DFT results

H2O2 on clean MgO(100), molecularly adsorbed at 0.71 per nm²
functional: rev-vdW-DF2//r2SCAN+rVV10
adsorption energy (negative if bound): -0.89 eV